First-principles data

[r²SCAN+rVV10 with HSE06 band edges] hexagonal antiperovskite Ba3SbN in P63/mmc, O on Sb's site (remark: further charges may be stable): 0–0 transition energy for hole capture starting from charge state 0 = 0.74 eV, Franck-Condon shift dFC for capture of a hole by a center of charge 0 = 0.31 eV, luminescence peak if a centre of charge 0 captures a hole radiatively = 0.43 eV, emission bandwidth at 300 K for hole capture by a center of charge 0 = 0.31 eV
[r²SCAN+rVV10] NaAuBr4 in P2_1/c: Au quadrupolar coupling magnitude = 9.93 MHz, highest NQR transition frequency for Au = 5.52 MHz